[PBE] rhombohedral AlGaSe₃ [R32] (remark: doubtful): shear modulus (Hill average) = 27.06 GPa, Young's modulus (Hill average) = 71.77 GPa, elastic constant C11 = 113.9 GPa, elastic constant C12 = 58.28 GPa, elastic constant C13 = 38.48 GPa, elastic constant C33 = 121.1 GPa
[MACE-MPA-0 (machine-learned potential)] orthorhombic Al₂In₄B₂Sb₇As [Amm2]: shear modulus (Hill average) = 19.13 GPa, Young's modulus (Hill average) = 51.07 GPa, highest zone-centre vibration of the computed cell = 420.3 cm⁻¹, energy of mixing from In2AlBSb4 and In2AlBAs4 in the Pmm2 structure = -4.455 meV/atom, Poisson's ratio (Hill average) = 0.335, Vickers hardness (empirical estimate) = 2.889 GPa
[PET-MAD-S 1.6 (machine-learned potential)] YSc2GaAlN5 [Cm]: shear modulus (Hill average) = 103.5 GPa, Young's modulus (Hill average) = 261.6 GPa, highest zone-centre vibration of the computed cell = 701.4 cm⁻¹, energy of mixing from Y3GaAlN5 and Sc3GaAlN5 in the Cm structure = 29.11 meV/atom, Poisson's ratio (Hill average) = 0.264, longitudinal speed of sound in a polycrystal = 7.930 km/s
[PET-OMAD-S (machine-learned potential)] orthorhombic NbBiTe₄ [Pmn2₁]: shear modulus (Hill average) = 15.90 GPa, Young's modulus (Hill average) = 40.50 GPa
[MACE-MPA-0 (machine-learned potential)] HfMoC [P3m1]: shear modulus (Hill average) = 54.76 GPa, Young's modulus (Hill average) = 151.3 GPa, elastic constant C11 = 362.0 GPa, elastic constant C12 = 136.1 GPa, elastic constant C13 = 136.7 GPa, elastic constant C33 = 375.7 GPa
[PET-OMat-S (machine-learned potential)] monoclinic W₂TaSi₆ [C2/m]: shear modulus (Hill average) = 151.1 GPa, Young's modulus (Hill average) = 362.7 GPa, Poisson's ratio (Hill average) = 0.201, longitudinal speed of sound in a polycrystal = 6.539 km/s, transverse speed of sound in a polycrystal = 4.002 km/s, elastic Debye temperature = 545.4 K
[PET-OMat-S (machine-learned potential)] TaNbP2 [Pc]: shear modulus (Hill average) = 112.4 GPa, Young's modulus (Hill average) = 283.5 GPa, highest zone-centre vibration of the computed cell = 394.8 cm⁻¹, energy of mixing from NbP and TaP in the I41md structure = -0.147 meV/atom, Poisson's ratio (Hill average) = 0.261, longitudinal speed of sound in a polycrystal = 6.321 km/s
[rigid-ion Morse (force field)] monoclinic SnGeSi₆O₁₆ [C2]: shear modulus (Hill average) = 26.45 GPa, Young's modulus (Hill average) = 38.41 GPa, highest zone-centre vibration of the computed cell = 1069 cm⁻¹, energy of mixing from GeSi3O8 and SnSi3O8 in the C2 structure = 2.069 meV/atom, Poisson's ratio (Hill average) = -0.274, longitudinal speed of sound in a polycrystal = 3.893 km/s
[MACE-MPA-0 (machine-learned potential)] rhombohedral Zr₂Hf₃C₂N₃ [R3m]: shear modulus (Hill average) = 167.7 GPa, Young's modulus (Hill average) = 417.7 GPa, elastic constant C11 = 492.0 GPa, elastic constant C12 = 157.6 GPa, elastic constant C13 = 171.8 GPa, elastic constant C33 = 472.8 GPa
[MACE-MPA-0 (machine-learned potential)] monoclinic Ga₈P₆AsSb [Cm]: shear modulus (Hill average) = 39.29 GPa, Young's modulus (Hill average) = 100.1 GPa, highest zone-centre vibration of the computed cell = 358.7 cm⁻¹
[PET-OMat-S (machine-learned potential)] orthorhombic MoGeSi [Pmn2₁]: shear modulus (Hill average) = 108.3 GPa, Young's modulus (Hill average) = 266.6 GPa
[PET-OMat-S (machine-learned potential)] FePtSi2 [P21]: shear modulus (Hill average) = 58.47 GPa, Young's modulus (Hill average) = 159.6 GPa, Poisson's ratio (Hill average) = 0.365, longitudinal speed of sound in a polycrystal = 5.223 km/s, transverse speed of sound in a polycrystal = 2.409 km/s, elastic Debye temperature = 346.7 K